crystal	symmetry	theory	result
Pt2CoLa6Br3	C2/m	r2SCAN+rVV10	Co atomic magnetic moment μ(Co) -0.31 Bohr magnetons
Ti3Co2Ir	P-3m1	r2SCAN	G 90.6 GPa; modulus of elasticity 234 GPa; Poisson's coefficient ν 0.29; mass density 9.00 g cm⁻³; bulk modulus 188 GPa; universal anisotropy index A^U 0.04
Sn3La5Ba	P63/mcm	r2SCAN	electronic density of states N(EF) with SO coupling 0.71 per eV per atom
Pd2V2C	R-3m	r2SCAN	V atomic magnetic moment μ(V) 0.12 Bohr magnetons
Li3BrCl2	Fdd2	r2SCAN shifted to the HSE06 gap	E_onset (direct absorption, α = 1/μm) 6.72 eV; calculated absorption onset energy minus bandgap 0.09 eV; E_onset (direct absorption, α = 10/μm) 7.36 eV; direct absorption coefficient at 589 nm 0.00 per μm; maximum theoretical PV efficiency for a 0.5-micrometer-thick absorber (direct absorption only) 0.0 %
RuFe5Ta6	Cmmm	r2SCAN	plasma frequency ωp 4.10 eV; Fermi velocity vF (rms) 3.88 ×10⁵ m/s; figure of merit ρ0λ 12.5 ×10⁻¹⁶ Ω m²; minimum plasma energy ħω_p 3.90 eV; plasma frequency along the direction where it is highest 4.23 eV; resistivity × MFP along the best axis 11.6 ×10⁻¹⁶ Ω m²
GaZn2Rh4Hf	P4/mmm	r2SCAN	electronic density of states N(EF) with SO coupling 0.20 per eV per atom
PtPdLa2	P21/m	r2SCAN	ε2^inter(0.5 eV) 36; ε2^inter(0.75 eV) 23; ε2^inter(1 eV) 14; ε2^inter(1.25 eV) 11; ε2^inter(1.5 eV) 13; ε2^inter(2 eV) 14